Simulation summary

amorphous In-Zn oxide (In:Zn = 1:1), O atom (bonded to 2 In and 2 Zn; 3.69 Å from the defect) at an O vacancy with one H 3.6 Å away (charge -1; as H on metal; the missing O was bonded to 1 In and 3 Zn; the metals nearest to the vacant site are In at 2.0 Å, Zn at 2.1 Å, In at 2.4 Å, In at 2.6 Å and Zn at 3.1 Å) by LAK on r2SCAN geometries (remark: such values missed their lab check; a learned potential made the glass; it may ionize in a larger cell; metals trap two of the electrons, and in HSE06 such forms are almost never as stable as charge +1) => quadrupole coupling C_Q of ¹⁷O 1.46 MHz
In-Ga-O in the amorphous phase (In:Ga at. ratio 1:5), O atom (bonded to 1 In and 2 Ga; 3.00 Å from the defect) at interstitial H (charge -1; as a hydroxyl; nearest metals Ga at 2.4 Å, In at 2.6 Å, Ga at 2.6 Å, Ga at 2.9 Å and In at 3.2 Å) by LAK on r2SCAN geometries (remark: such values missed their lab check; a learned potential made the glass; metals trap two of the electrons, and in HSE06 such forms are almost never as stable as charge +1; includes a lasting rearrangement of the glass) => quadrupole coupling C_Q of ¹⁷O 5.06 MHz